DFT results

Crystal	Symmetry	System	Functional	Result
monoclinic La2Tm3Ru2	C2/c, monoclinic	(10-1) face	r²SCAN	work function 2.75 eV
hexagonal CeNi2Zn3	P6/mmm, hexagonal	-	r²SCAN	formation enthalpy -0.36 eV/atom
Pd8Zn2Se	P4/mmm	-	HSE	theoretical band gap 0.00 eV
tetragonal ordered K0.5Na0.5Si	I4_1/acd, tetragonal	-	r²SCAN	formation enthalpy -0.04 eV/atom